DFT (r2SCAN) gives the complex formed by Zn-site Mg and O-site F in InGaZnO4 (P2/m, no. 10) (Ga and Zn ordered in rows, charge +1, on the O site with 1 Zn at 1.98 Å and 3 In at 2.15 to 2.17 Å, atom: Mg with 4 O at 1.94 to 2.10 Å and 1 F at 2.03 Å, part of the defect) a ground-state q_Bader(Mg) of 1.68 e.